First-principles data

Formula; Symmetry; Functional; Result
Rb2SrCd2Te4; C2/m; r2SCAN+rVV10 shifted to the HSE06 gap; "calculated onset–gap separation (E_onset − E_gap) 0.13 eV; photon energy at which the direct absorption coefficient reaches 10 μm⁻¹ 3.36 eV; α at 589 nm (direct transitions only) 0.00 per μm; ideal solar cell efficiency for a 0.5 μm thick absorber with direct absorption only 16.0 %"
CuF6Ta; No. 87; r2SCAN; "Vzz(Cu) 0.057 ×10²¹ V/m²; asymmetry parameter of the electric field gradient at Cu 0.09; unsigned quadrupole coupling constant (QCC) of Cu 0.305 MHz; highest Cu NQR frequency 0.153 MHz; Vzz(Ta) 0.64 ×10²¹ V/m²; asymmetry parameter of the electric field gradient at Ta 0.04"
BaS4SrV; No. 11; r2SCAN+rVV10; "shear modulus μ 15.7 GPa; Young's modulus (Y) 41.3 GPa; Poisson ratio 0.31; mass density 3.70 g/cm³; bulk modulus under hydrostatic loading 34.7 GPa; universal elastic anisotropy index 2.4"
As3Rh4Si; No. 6; r2SCAN; "reflectance (λ = 450 nm) 49 %; reflectance (λ = 550 nm) 51 %; reflectance (λ = 633 nm) 50 %; reflectance (λ = 650 nm) 49 %"
Mg2TeSe; P3m1; r2SCAN+rVV10 shifted to the HSE06 gap; "long-wavelength refractive index 2.20; electronic part of the relative permittivity (εel) 4.84; refractive index at a wavelength of 589 nm 2.31; static electronic birefringence 0.028; birefringence at 589 nm 0.039; photon energy at which the direct absorption coefficient reaches 1 μm⁻¹ 3.15 eV"
As4Li7V; No. 15; r2SCAN; "average volume of lithium atoms by Bader partitioning 3.8 Å^3; average volume of vanadium atoms by Bader partitioning 12.1 Å^3; average volume of arsenic atoms by Bader partitioning 43.8 Å^3"
AuCl2K; No. 166; r2SCAN+rVV10 shifted to the HSE06 gap; "long-wavelength refractive index 1.62; electronic part of the relative permittivity (εel) 2.63; refractive index at a wavelength of 589 nm 1.65; static electronic birefringence 0.176; birefringence at 589 nm 0.186; Abbe value 37"
AlAu2La; No. 62; r2SCAN; "ε2^inter(0.5 eV) 54; ε2^inter(0.75 eV) 47; ε2^inter(1 eV) 41; ε2^inter(1.25 eV) 41; ε2^inter(1.5 eV) 32; ε2^inter(2 eV) 19"
orthorhombic molybdenum hexafluoride; -; r2SCAN+rVV10; "mean Bader effective charge QB of Mo 3.25 e; mean Bader effective charge QB of F -0.54 e"
H4K3Na; No. 65; r2SCAN; "K 3p orbital occupancy per atom 6.0; occupied K 3p band center relative to the valence band maximum -12.84 eV; H 1s orbital occupancy per atom 1.6; occupied H 1s band center relative to the valence band maximum -0.43 eV"
ZnMnSiO4; Cmcm; r2SCAN+U shifted to the HSE06 gap; "refractive index at 589 nm for light polarized along a 1.80; refractive index along the b axis at 589 nm 1.84; refractive index nc at 589 nm 1.83"
BaF4H2O2Te; No. 31; r2SCAN; "Te 5p orbital occupancy per atom 1.7; occupied Te 5p band center relative to the valence band maximum -4.44 eV; O 2p orbital occupancy per atom 5.0; occupied O 2p band center relative to the valence band maximum -2.96 eV; F 2p orbital occupancy per atom 5.7; occupied F 2p band center relative to the valence band maximum -2.60 eV"
CrNbRuV; No. 99; r2SCAN; "ε2^inter(3 eV) 31; ε2^inter(5 eV) 13"
AlLiNaO12P3Ti; No. 5; r2SCAN; "O 2p orbital occupancy per atom 5.1; occupied O 2p band center relative to the valence band maximum -3.02 eV"
LaYTe3; Pnma; r2SCAN shifted to the HSE06 gap+SOC; "refractive index at 589 nm for light polarized along a 3.70; refractive index along the b axis at 589 nm 3.79; refractive index nc at 589 nm 3.64"
CsRbK2Sb2O5; Cm; r2SCAN; average volume per atom 23.4 Å³/atom